Calculated properties

crystal; space group; functional; resistivity times mean free path, ρλ (in the basal plane) [10⁻¹⁶ Ω m²]; resistivity times mean free path, ρλ (along c) [10⁻¹⁶ Ω m²]
Ti2CN; P-6m2; DFT-r2SCAN; 21.57; 7.515